Simulation summary

Q: What does r2SCAN meta-GGA give for RuP3 in Im-3?
A: The D_calc is 4.97 g/cm3, the E_compound − E_competing phases is 172 meV/atom, the cohesive energy per atom is 4.55 eV per atom and the total density of states (TDOS) at EF is 0.69 per eV per atom.

Task: estimate the r2SCAN meta-GGA result for SrTeS3 in P212121.
Answer: D_calc 3.68 g/cm3, E_compound − E_competing phases 28 meV/atom and cohesive energy per atom 3.56 eV per atom

Q: What does r2SCAN meta-GGA give for Mg(CN)2 in P-43m?
A: The D_calc is 1.07 g/cm3, the E_compound − E_competing phases is 458 meV/atom and the cohesive energy per atom is 5.45 eV per atom.

Task: estimate the r2SCAN+rVV10 result for BaPbS2 in Pm.
Answer: D_calc 5.64 g/cm3, E_compound − E_competing phases 6 meV/atom and cohesive energy per atom 4.42 eV per atom

Task: estimate the r2SCAN meta-GGA result for CsSb3O4Br2 in Amm2.
Answer: D_calc 5.26 g/cm3 and cohesive energy per atom 3.58 eV per atom

Q: What does r2SCAN+rVV10 give for KBOF2 in P21/c?
A: The D_calc is 2.69 g/cm3, the E_compound − E_competing phases is -31 meV/atom and the cohesive energy per atom is 5.40 eV per atom.
In experiments on KBOF2 (phase not stated), the density is 2.861 g/cm³ (X-ray).

Q: What does r2SCAN meta-GGA give for CsHgScSe3 in Cmcm?
A: The D_calc is 5.68 g/cm3, the E_compound − E_competing phases is 45 meV/atom and the cohesive energy per atom is 3.44 eV per atom.

Q: What does r2SCAN+rVV10 give for AcH3 in P63/m?
A: The D_calc is 5.37 g/cm3, the E_compound − E_competing phases is 144 meV/atom and the cohesive energy per atom is 3.27 eV per atom.

Q: What does r2SCAN+rVV10 give for Sr2GaNbO6 in R-3m?
A: The D_calc is 5.86 g/cm3, the E_compound − E_competing phases is 29 meV/atom and the cohesive energy per atom is 6.10 eV per atom.

Task: estimate the r2SCAN+rVV10 result for TlInF6 in R-3.
Answer: D_calc 6.23 g/cm3, E_compound − E_competing phases 40 meV/atom and cohesive energy per atom 3.70 eV per atom

Q: What does r2SCAN meta-GGA give for tetragonal HfO2?
A: The D_calc is 10.50 g/cm3 and the cohesive energy per atom is 7.77 eV per atom.
Experiment gives HfO2 (phase not stated) a density of 10.1 g/cm³ and a cohesive energy of 7.815 eV per atom (heats of formation).

Q: What does r2SCAN meta-GGA give for K4Ge2SiTe6 in P1?
A: The D_calc is 3.94 g/cm3, the E_compound − E_competing phases is 21 meV/atom and the cohesive energy per atom is 2.98 eV per atom.

Q: What does r2SCAN+rVV10 give for KHg(CN)2I in Cmcm?
A: The D_calc is 4.15 g/cm3, the E_compound − E_competing phases is 368 meV/atom and the cohesive energy per atom is 4.15 eV per atom.

Task: estimate the r2SCAN+rVV10 result for Sr3Ni7Si4 in P63/mmc.
Answer: D_calc 5.48 g/cm3, E_compound − E_competing phases 20 meV/atom, cohesive energy per atom 4.76 eV per atom and total density of states (TDOS) at EF 0.50 per eV per atom

Task: estimate the r2SCAN meta-GGA result for BaSb2Te2S2 in P21/m.
Answer: D_calc 4.90 g/cm3, E_compound − E_competing phases 30 meV/atom and cohesive energy per atom 3.35 eV per atom

Q: What does r2SCAN meta-GGA give for LiPtH2 in P4/mmm?
A: The D_calc is 9.63 g/cm3, the E_compound − E_competing phases is 23 meV/atom, the cohesive energy per atom is 3.41 eV per atom and the total density of states (TDOS) at EF is 0.13 per eV per atom.